DFT results

Task: estimate the GGA-PBE result for neutral Rbᵢ in Cs₂Rb₂Cl₃Br (space group Pmm2, no. 25) (+0.8% biaxial strain in the (100) plane ({110} in the parent tetragonal cell), 32-atom supercell, referenced to the pure elements).
Answer: energy of formation 2.59 eV

Task: estimate the PET-OMat-S+D3(BJ) (machine-learned potential) result for neutral V_{P} (site 5 of 5) in Ga₃Al₃P₅As (space group P3m1, no. 156) (pure-element reservoirs, 36-atom supercell).
Answer: energy of formation 3.34 eV

Q: What does vdW-DF-cx give for YSc₂AlN₄ (space group P2/m, no. 10) (remark: doubtful: the cell and its end members may not have kept one structure)?
A: The formation energy referenced to the Cmmm phases of YSc₃N₄ and YAl₃N₄ is 67.69 meV atom⁻¹.

Task: estimate the GGA-PBEsol result for a Ni₃In₂Bi₂(001) slab (space group C2/m, no. 12) (10.2 Å thick film).
Answer: near-Fermi-level density of states (DOS, window half-width ≈ 0.2 eV) 0.496 states/eV per atom

Task: estimate the GGA-PBE result for In₂SbAs (space group P4̄m2, no. 115).
Answer: lattice parameter along the a axis 4.542 Å and unit cell dimension c 12.79 Å

Q: What does r²SCAN give for neutral Hᵢ in cubic double perovskite Ba₂NaOsO₆ (30-atom host supercell)?
A: The net spin magnetisation per cell is 4 μ_B and the maximum atom-resolved spin moment is 0.617 μ_B.

Task: estimate the GGA-PBE result for Sn₇Ge₃Si₂ (space group P3m1, no. 156) (remark: doubtful).
Answer: VRH shear modulus G 18.63 GPa, E_VRH 49.09 GPa, elastic stiffness c11 68.31 GPa, elastic stiffness c12 44.18 GPa, elastic stiffness c13 21.11 GPa and elastic stiffness c33 94.24 GPa

Q: What does GGA-PBE give for a WMo(001) slab (space group Imma, no. 74) (18.0 Å thick film)?
A: The vacuum work function is 4.68 eV.